DFT results

K2USi6O15 in C2/c
functional: r2SCAN+U
magnetic moment per atom: 0.08 μB/atom

GdSBr in P2_1/c
functional: r2SCAN+rVV10
magnetic moment per atom: 0.00 μB/atom

chromium phosphide Cr3P in Pm-3n
functional: r²SCAN
magnetic moment per atom: 0.00 μB/atom

rubidium potassium uranium oxide Rb4KU3O12 in Im-3m
functional: r²SCAN
magnetic moment per atom: 0.05 μB/atom

calcium aluminum ruthenium oxide Ca2AlRuO6 in C2/m
functional: r²SCAN
magnetic moment per atom: 0.00 μB/atom

cadmium iron oxide Cd2Fe2O7 in Fd-3m
functional: r2SCAN+U
magnetic moment per atom: 0.55 μB/atom

Y-Ir-Au compound Y3Ir2Au in P4/mmm
functional: r²SCAN
magnetic moment per atom: 0.00 μB/atom

scandium hafnium phosphide Sc2HfP2 in P4/mbm
functional: r²SCAN
magnetic moment per atom: 0.00 μB/atom